Computed values

According to GW (G0W0@HSE06), CuCaTeF in No. 129 ((001)-plane biaxial strain: +0.75%) has a calculated bandgap of 2.82 eV. According to DD-r2SCANH, SrH2GeO2BrCl in No. 8 has a calculated bandgap of 4.95 eV. At the HISS level, CsIF6 in R-3 (+1% biaxial strain in the (10-10) plane) shows a calculated bandgap of 5.80 eV. At the PBEsol+DMFT level, RuW2N3 in Cm shows a calculated bandgap of 0.00 eV. According to HISS+SOC, SnCdK2S4 in No. 82 has a calculated bandgap of 3.37 eV. As measured, SnCdK2S4 (monoclinic) has a band gap of 2.2 eV. At the HSE level, SiGe3O8 in No. 5 shows a calculated bandgap of 5.73 eV. According to r2SCAN+rVV10, Ga2PSb in No. 160 ((0001)-plane biaxial strain: -1.2%) has a calculated bandgap of 0.00 eV. According to DFT-LDA, SnCd2S2Se in No. 156 has a calculated bandgap of 0.00 eV.